Simulation summary

180° domain wall on the (010) plane of Pca2_1 ZrO<sub>2</sub>, Pbca-like wall (tetragonal pattern reversed, polar layers in register), -3% biaxial strain across the polar axis by HSE06 on r2SCAN+rVV10 geometries (remark: not checked against measurements) => computed E<sub>g</sub> (of a single domain, on the supercell's k-mesh) 5.4 eV, computed E<sub>g</sub> (with the walls, on the supercell's k-mesh) 5.4 eV, ΔE<sub>VBM</sub> relative to a single domain -0.01 eV, conduction band edge relative to a single domain's -0.04 eV